First-principles data

Crystal, Case, Theory, Remark, "Loss of infrared intensity per cell, expressed as that of a single line of equal height [km/mol]"
a-SiO2 terminated by OH at an areal density of 4.1 nm⁻², "loss peak (mostly the O-H stretch of hydrogen-bonded OH bonded to Si; the lower in wavenumber of 2 such) in the infrared difference spectrum (after less before, reacting groups only, field normal to the surface, 20 cm-1 line width) of the step O-H* + O-Hf(C5H5)(NMe2)2* → (O)2Hf(C5H5)(NMe2)* + HNMe2 (earlier: HfCp(NMe2)3 binds at O-H and loses NMe2 as HNMe2), in-plane cell area of 1.5 nm²", r²SCAN+rVV10, "not checked against measurements; one small patch, and a learned potential made the glass; the product may have lower forms", 400
Si(110) surface with all other sites capped by H, "loss peak (mostly the symmetric Si-H stretch of SiH2 bonded to C and Si) in the infrared difference spectrum (after less before, reacting groups only, field normal to the surface, 20 cm-1 line width) of the step SiH2CH3* → SiH* + CH4(g) (at two bonded surface atoms (Si-SiH2CH3 and Si-H)), in-plane cell area of 1.3 nm²", r²SCAN+rVV10, "not checked against measurements; this method's intensities are noisy on Si and Ge, and weak ones by twofold or more; the product may have lower forms", 6.1